pristine iridium (111) substrate, N atom (in C6H18N3Ti; bonded to 2 C and Ti, and to Ir of the surface; one of 2 alike) of the adsorbed product of the step Ti(NMe2)4 → Ti(NMe2)3* + NMe2*, surface coverage 0.98 nm⁻² by RPBE ΔSCF on r²SCAN+rVV10 geometries (remark: not checked against measurements; the product may have lower forms) -> N 1s binding energy shift with respect to N bound to 2 C and one Ti in gas-phase TDMAT (work function of the adsorbate-free surface added) 1.20 eV
clean GaAs(111)B-2×2, neutral Ge atom on Ga's site, 1.66 nm² cell by RPBE//r²SCAN+rVV10 (remark: r2SCAN+rVV10 missed its lab check; includes a rearrangement of the surface; its electronic state is in doubt) -> segregation energy from the sixth atomic layer to the second atomic layer, negative if favourable -0.34 eV
reaction CH2NH* → CH2N* + H* on Al-terminated D023-ZrAl3(110) by harmonic transition-state theory on r²SCAN+rVV10//rev-vdW-DF2 (remark: the same calculation in rev-vdW-DF2 missed its lab check on barriers) -> log₁₀ of the forward rate constant kf (s⁻¹) at 200 °C 2.4, log₁₀ of the forward rate constant kf (s⁻¹) at 300 °C 4.3, log₁₀ of the forward rate constant kf (s⁻¹) at 400 °C 5.7, log10 of the reverse rate constant in s⁻¹ at 300 °C, per site at unit coverages -1.2, log10 of the fraction of gas-phase collisions with the surface that lead to reaction at 300 °C 0.0
pair of Pt(111) electrodes separated by amorphous SiO2, Si atom (bonded to 4 O at 1.62 to 1.63 Å; 3.0 Å into the amorphous SiO2 from the electrode's outer plane) in a stack by r²SCAN ΔSCF (remark: atoms' shifts narrowly missed their lab check; one small model of the interface; the stack has a lower, rebuilt form; the shift's zero is unsure by a few tenths of an eV; the frozen core made Si's shifts 12% too large in test molecules) -> Si 2p BE shift (reference: mean peak position in amorphous SiO2, 3–5.5 Å from the metal) -0.42 eV